Calculated properties

ZrHfO4 (space group Cmmm, no. 65), potassium atom occupying a hafnium lattice site (K_Hf) by r²SCAN (remark: this charge state isn't settled) → r_min(K–O), charge state q = +1 2.37 Å, magnitude of the K displacement from its lattice site for defect charge +1 0.48 Å, r_min(K–O), charge state q = -2 2.31 Å, magnitude of the K displacement from its lattice site for defect charge -2 0.23 Å, r_min(K–O), charge state q = -3 2.31 Å, magnitude of the K displacement from its lattice site for defect charge -3 0.05 Å
C-type Sc2O3, potassium atom occupying a scandium lattice site (K_Sc), site 8a, first coordination shell 6 × O, average site–O distance 2.12 Å by r²SCAN → r_min(K–O), charge state q = -1 2.43 Å, magnitude of the K displacement from its lattice site for defect charge -1 0.09 Å
alpha-quartz GeO2 (space group P3121), K on Ge's site by DD-RSH-CAM (remark: this charge state isn't settled) → r_min(K–O), charge state q = +3 2.56 Å, magnitude of the K displacement from its lattice site for defect charge +3 1.68 Å, r_min(K–O), charge state q = +2 2.58 Å, magnitude of the K displacement from its lattice site for defect charge +2 1.74 Å, r_min(K–O), charge state q = 0 2.50 Å, magnitude of the K displacement from its lattice site for defect charge 0 1.45 Å